Al₂O₃-covered Si(001), O atom (bonded to 3 Al at 1.73 to 2.03 Å; 3.3 Å from the defect's centre; 2.5 Å into the amorphous Al2O3 from the interface) at a Si dangling bond (backed by two Si and one O) (charge -1; 0.6 Å into the Si from the interface) in a stack; PBEsol ΔSCF on HSE06 geometries (remark: atoms' shifts narrowly missed their lab check; one small model of the interface); ΔBE(O 1s) vs. the interior mean of defect-free amorphous Al₂O₃ -1.42 eV; O 1s initial-state shift with respect to the average binding energy in the interior of the amorphous Al₂O₃ without the defect -1.06 eV; core-hole screening part of the oxygen 1s XPS peak shift from the mean position inside the defect-free amorphous Al₂O₃ layer -0.36 eV